Computed values

Formula & Symmetry & System & Functional & Result & measured \\
\hline
Cs₂CdPdF₆ & Fm-3m, #225 & - & r2SCAN+rVV10 & largest atomic moment 1.40 μB; magnetisation 0.00 T; lead of parallel spins over the best other order -21 meV per magnetic atom & - \\
Li₅BiI₄ & P2₁/m, #11 & - & r2SCAN+D4 & calculated band gap 0.68 eV & - \\
P₄S₅I₂ & P1, #1 & - & r2SCAN+D4 & energy of formation -0.09 eV per atom & - \\
SrCuN & I4/mmm & - & r²SCAN & energy of formation -0.54 eV per atom & - \\
MnCoIrGe & F-43m & - & r²SCAN & volume 13.0 Å³ per atom & - \\
NaLuW & I-4, #82 & - & DD-r2SCANH with spin-orbit coupling & calculated band gap 6.38 eV & - \\
K₅Th₂F₁₃ & Amm2, #38 & gap: HSE06, wavelength: 589, thickness: 500 & r2SCAN with independent particles and HSE06's gap, where absorption reaches 1 per μm & photon energy at which absorption reaches 1 per μm 7.96 eV & - \\
Co2P & P4/nmm & - & r²SCAN & density 7.61 g/cm³; energy above competing phases 99 meV/atom; cohesive energy 4.64 eV/atom; states at Fermi level 0.35 per eV per atom & Co2P (Pnma): density = 7.55 g/cm³ (theoretical density) \\